compound  symmetry  system  theory  remark  result
wurtzite GaN  P63mc  Ca on Ga's site next to Sc on Ga's site, charge 0, spin 1/2, about C1 symmetry  HSE  -  net spin magnetization summed over all Ca sites 0.04 electrons; net spin magnetization summed over all Ga sites -0.02 electrons; net spin magnetization summed over all N sites 0.98 electrons; net spin magnetization summed over all Sc sites 0.00 electrons
monoclinic zirconium oxide  P2_1/c  (Ca_Zr–H_i) defect complex, q = 0, S = 1/2, approximately C1 symmetry  HSE  this charge is never the stable one  net spin magnetization summed over all Ca sites 0.01 electrons; net spin magnetization summed over all H sites 0.00 electrons; net spin magnetization summed over all O sites 1.03 electrons; net spin magnetization summed over all Zr sites -0.04 electrons